Computed values

CN(ads) on Ru(10-11), 0.93 nm² cell
functional: rev-vdW-DF2
work function of the adsorbate-covered surface at 1.1 per nm²: 5.39 eV
Δq_Bader per adsorbate (mean, negative for electron gain) at 1.1 nm⁻²: -0.88 e
work function of the adsorbate-covered surface at 2.2 per nm²: 5.58 eV
Δq_Bader per adsorbate (mean, negative for electron gain) at 2.2 nm⁻²: -0.86 e
work function of the adsorbate-covered surface at 3.2 per nm²: 5.77 eV
Δq_Bader per adsorbate (mean, negative for electron gain) at 3.2 nm⁻²: -0.85 e

cleavage of the Ti–O bond by H2O2 (O–O bond retained) in water for the Ti(OH)3-OTi(OH)3 cluster model of TiO2, 3 further explicit waters, etchant at 1 mol/L, a path on which the metal first binds the new group
functional: PBE0-D3(BJ)/SMD//B3LYP-D4
remark: this method missed its lab check; the change with temperature is unreliable; the metal has fewer neighbors than in many solids, so may react far more easily than its film; the metal may hold too few waters; ωB97M-V's barriers on metals are below measured ones; forms with a further bridge, which can be much lower, were left out
log10 of the pseudo-first-order Eyring rate constant per bond in s⁻¹ at 80 °C and 1 mol/L etchant: 3.6

the reaction MoBr4(g) + 2 BH3(g) → Mo(s) + 2 BHBr2(g) + 2 H2(g)
functional: ωB97M-V with measured sublimation enthalpies
remark: this method missed its lab check
heat of reaction at 298 K (ΔH): -3.17 eV

Cu substituting for Si at the Σ19 (331)[1-10] symmetric tilt grain boundary in diamond-cubic Si, charge 0, one solute atom per 0.97 nm²
functional: r2SCAN meta-GGA
remark: not checked against measurements
E_seg at the most favorable segregation site, relative to a substitutional site in bulk Si (negative if bound): -0.43 eV